Simulation summary

| crystal | symmetry | case | functional | remark | result |
|---|---|---|---|---|---|
| Mn3Pd | P-4m2 | - | r²SCAN | - | bulk modulus 106 GPa |
| hexagonal Co3ZrB2 (11-21) | P6/mmm, No. 191 | - | r²SCAN | - | work function 4.59 eV |
| rhombohedral Ga7Te10 (11-20) | R32, No. 155 | - | r2SCAN+rVV10 | - | surface energy 0.31 J/m2 |
| orthorhombic Sn7CoLa3 (001) | Amm2, No. 38 | - | r²SCAN | on the La side of (001), O next to La, H to La and Sn | barrier to splitting adsorbed H2O in r2SCAN 0.54 eV; transition-state energy for splitting H2O in r2SCAN -0.137 eV |
| hexagonal Ga2Y | P6/mmm, No. 191 | - | r2SCAN+rVV10 | - | density 6.14 g/cm³; energy above competing phases -63 meV/atom; cohesive energy 4.26 eV/atom; states at Fermi level 0.36 per eV per atom |
| La7Pd3 | P63mc | - | r²SCAN | - | density 6.96 g/cm³; energy above competing phases -16 meV/atom; cohesive energy 4.52 eV/atom; states at Fermi level 1.04 per eV per atom |
| monoclinic CdAg2SiSe3S | Cm, No. 8 | Zn on the Si site | the study of a defect (r2SCAN+rVV10, against HSE06's band edges) | - | defect's formation energy in mid-gap, under the growth that favours it 1.16 eV |
| tetragonal SnZn12Mg3Se16 | I-4m2, No. 119 | - | r2SCANh | - | net magnetic moment 0.00 μB/atom |
| wolframite-type WMgO4 | P2/c, No. 13 | - | r²SCAN | - | depth of the self-trapped hole's level 1.91 eV; hole self-trapping energy 0.712 eV |
| tetragonal MnGe2O6 | P4_2/mnm, No. 136 | - | r2SCAN+U | - | net magnetic moment 0.33 μB/atom |
| orthorhombic AlSc3Si2 | Cmcm, No. 63 | - | r²SCAN | - | calculated band gap 0.00 eV |
| tetragonal SnCdLi2Te4 | I-4, No. 82 | - | HSE | - | calculated least direct gap 1.96 eV |